Computed values

Within B3LYP-D4/C-PCM with 12 explicit outer waters, [Si(C<sub>6</sub>H<sub>6</sub>O<sub>7</sub>)(OH)<sub>2</sub>(H<sub>2</sub>O)](aq) (trigonal bipyramidal, singlet, ligand bound by 1 alcohol O and 1 carboxyl O, protonated at carboxyl O ×2; ligand, in any protonation state: citrate) is found to have a mean bond length from Si to the ligand's alcohol O of 1.677 Å, a mean bond length from Si to the ligand's carboxyl O of 1.844 Å, a mean bond length from Si to hydroxide of 1.657 Å, a mean bond length from Si to water of 1.806 Å, a number of hydrogen bonds donated to the outer waters of 6 and a number of hydrogen bonds accepted from the outer waters of 7. Within B3LYP-D4/C-PCM with 12 explicit outer waters, [SiO(C<sub>3</sub>H<sub>4</sub>O<sub>3</sub>)(OH)<sub>2</sub>]²⁻(aq) (tetrahedral, singlet, ligand bound by 1 alcohol O; ligand, in any protonation state: L-lactate) is found to have a mean bond length from Si to the ligand's alcohol O of 1.657 Å, a mean bond length from Si to oxo of 1.582 Å, a mean bond length from Si to hydroxide of 1.660 Å, a number of hydrogen bonds donated to the outer waters of 1 and a number of hydrogen bonds accepted from the outer waters of 10. Within B3LYP-D4/C-PCM with 12 explicit outer waters, aqueous [SiO(C2H5O2)(OH)2]⁻ (tetrahedral, singlet, ligand bound by 1 alcohol O, protonated at alcohol O; ligand, in any protonation state: ethylene glycol) is found to have a mean bond length from Si to the ligand's alcohol O of 1.672 Å, a mean bond length from Si to oxo of 1.589 Å, a mean bond length from Si to hydroxide of 1.647 Å, a number of hydrogen bonds donated to the outer waters of 2 and a number of hydrogen bonds accepted from the outer waters of 7.